Calculated properties

Within dielectric-dependent PBE0, GaN covered by Al0.9Ti0.1O1.55 (remark: a learned potential made the glass) is found to have a calculated dielectric film band gap (Eg) of 6.97 eV. Within dielectric-dependent PBE0, GaN covered by B0.2Al0.8N (remark: a learned potential made the glass) is found to have a calculated dielectric film band gap (Eg) of 4.22 eV. Within dielectric-dependent PBE0, amorphous P0.6Al0.4O2.1 on 4H-SiC (remark: a learned potential made the glass) is found to have a calculated dielectric film band gap (Eg) of 9.24 eV. Within dielectric-dependent PBE0, GaN covered by Al0.9Ba0.1O1.45 (remark: a learned potential made the glass) is found to have a calculated dielectric film band gap (Eg) of 7.18 eV. 4H-SiC covered by Sc0.9Ta0.1O1.6 was studied in dielectric-dependent PBE0 (remark: a learned potential made the glass), where its calculated dielectric film band gap (Eg) equals 5.75 eV. Within dielectric-dependent PBE0, amorphous Ta0.9Nb0.1O2.5 on GaN (remark: a learned potential made the glass) is found to have a calculated dielectric film band gap (Eg) of 5.45 eV. Within dielectric-dependent PBE0, amorphous Ba0.6Zr0.4O1.4 on GaN (remark: a learned potential made the glass) is found to have a calculated dielectric film band gap (Eg) of 5.17 eV. Within dielectric-dependent PBE0, amorphous Nb0.6Ga0.4O2.1 on 4H-SiC (remark: a learned potential made the glass) is found to have a calculated dielectric film band gap (Eg) of 5.55 eV. 4H-SiC covered by BeZrO3 was studied in dielectric-dependent PBE0 (remark: a learned potential made the glass), where its calculated dielectric film band gap (Eg) equals 6.05 eV. Within dielectric-dependent PBE0, amorphous AlPrO3 on GaN (remark: a learned potential made the glass; 4f levels left out) is found to have a calculated dielectric film band gap (Eg) of 5.97 eV. GaN covered by Al0.9Lu0.1O1.5 was studied in dielectric-dependent PBE0 (remark: a learned potential made the glass), where its calculated dielectric film band gap (Eg) equals 6.84 eV. amorphous Zr0.6Al0.4O1.8 on GaN was studied in dielectric-dependent PBE0 (remark: a learned potential made the glass), where its calculated dielectric film band gap (Eg) equals 6.08 eV. amorphous Mg1O0.73N0.18 on 4H-SiC was studied in dielectric-dependent PBE0 (remark: a learned potential made the glass), where its calculated dielectric film band gap (Eg) equals 3.82 eV. 4H-SiC covered by AlTaO4 was studied in dielectric-dependent PBE0 (remark: a learned potential made the glass), where its calculated dielectric film band gap (Eg) equals 6.36 eV. Within dielectric-dependent PBE0, 4H-SiC covered by Si0.2Ti0.8O2 (remark: a learned potential made the glass) is found to have a calculated dielectric film band gap (Eg) of 5.25 eV. GaN covered by Al0.8Hf0.2O0.97N0.42 was studied in dielectric-dependent PBE0 (remark: a learned potential made the glass), where its calculated dielectric film band gap (Eg) equals 5.13 eV. amorphous Al0.8Si0.2O0.97N0.42 on GaN was studied in dielectric-dependent PBE0 (remark: a learned potential made the glass), where its calculated dielectric film band gap (Eg) equals 5.90 eV. 4H-SiC covered by Y0.9In0.1O1.5 was studied in dielectric-dependent PBE0 (remark: a learned potential made the glass), where its calculated dielectric film band gap (Eg) equals 5.24 eV. GaN covered by Hf0.8Sm0.2O1.9 was studied in dielectric-dependent PBE0 (remark: a learned potential made the glass; 4f levels left out), where its calculated dielectric film band gap (Eg) equals 6.19 eV. GaN covered by Hf0.8In0.2O1.9 was studied in dielectric-dependent PBE0 (remark: a learned potential made the glass), where its calculated dielectric film band gap (Eg) equals 4.98 eV. GaN covered by Al0.5B0.5O0.91N0.39 was studied in dielectric-dependent PBE0 (remark: a learned potential made the glass), where its calculated dielectric film band gap (Eg) equals 6.79 eV. Within dielectric-dependent PBE0, 4H-SiC covered by Ta0.7Si0.3O2.35 (remark: a learned potential made the glass) is found to have a calculated dielectric film band gap (Eg) of 6.19 eV. GaN covered by Ga0.7Sc0.3O1.5 was studied in dielectric-dependent PBE0 (remark: a learned potential made the glass), where its calculated dielectric film band gap (Eg) equals 5.14 eV. Within dielectric-dependent PBE0, 4H-SiC covered by Al0.5Ta0.5O1.71N0.19 (remark: a learned potential made the glass) is found to have a calculated dielectric film band gap (Eg) of 5.35 eV.